DFT results

## LiCaAsO4 (P31c, no. 159)
r²SCAN results
maximum longitudinal piezoelectric stress coefficient: 0.41 C/m2
maximum longitudinal piezoelectric coefficient d_33: 6.3 pC/N
maximum longitudinal piezoelectric voltage coefficient: 65.6 mV m/N
max. piezoelectric shear coefficient d_shear: 12.4 pC/N
hydrostatic piezoelectric coefficient d_h: 1.3 pC/N
maximum electromechanical coupling coefficient k_t²: 1.7 %

## RbCeCuSe3 (Cmcm, no. 63)
r2SCAN+rVV10 results
bulk modulus B_0: 32 GPa

## Ra2LuTaO6 (P-3m1)
PBE0 results
high-frequency dielectric constant: 4.01
lowest zone-center optical phonon frequency: 12 cm^-1
top of the phonon spectrum at Γ with the LO–TO correction applied: 845 cm^-1

## Ta9Co8CuGa2Ge7(001) (I-4m2, no. 119), non-spin-polarized
r²SCAN results
remark: may be polar
surface energy: 2.29 J m⁻²

## ScSnS3 (R-3)
r2SCAN, without spin-orbit coupling, averaged at 300 K, over all directions results
direction-averaged hole mass: 0.99 mₑ

## YbOs3PtSb12 (R-3)
r²SCAN results
bulk modulus B_0: 107 GPa

## SmRh3O6 (C2/m, no. 12)
r²SCAN results
mean atomic volume: 12.8 Å^3/atom

## Ti4SiC3 MAX phase
r²SCAN results
logarithmically averaged phonon energy ħω_log: 30.3 meV
clean-limit London penetration depth (r2SCAN): 62 nm
intrinsic coherence length ξ_0 from r²SCAN: 210 nm
relative spread of the superconducting gap Δ_k across the Fermi surface in r2SCAN: 83 %
λ⟨ω²⟩ (r2SCAN): 810 meV²